Compound  Symmetry  System  Method  D(E) averaged from about 0.2 eV below to about 0.2 eV above EF [states/eV per atom]
lutetium cobalt nickel arsenide LuCoNiAs2  P4/nmm  constrained to the LaCoNiAs2 lattice  PBEsol  0.604